First-principles data

Calculations on diffusion of Zr along the (11-21)[1-100] symmetric tilt GB in hcp Ru with PBEsol (remark: the same calculation in r2SCAN missed its lab check) yield a migration energy of the substitutional zirconium–ruthenium vacancy complex along [1-100] of 2.05 eV and a migration energy of the substitutional zirconium–ruthenium vacancy complex along [11-2-6] of 2.05 eV.